Computed values

amorphous InGaZnO4 cooled from the melt at 3 K/ps, Ga atom (bonded to 4 O; 3.19 Å from the defect) at interstitial H (charge +1; as a hydroxyl; nearest metals Ga at 2.3 Å, Ga at 2.6 Å, In at 2.8 Å, In at 3.1 Å and In at 3.1 Å) by r2SCAN (remark: not checked against measurements; a learned potential made the glass; without the cell's charged background, about 0.2 eV higher per unit of positive charge; with the core hole its sign may differ) => Ga 1s XPS binding energy shift (initial-state approximation) referenced to the mean of all Ga sites in the defect-free film 0.06 eV, defect-induced initial-state shift in the Ga 1s binding energy of the same atom 0.07 eV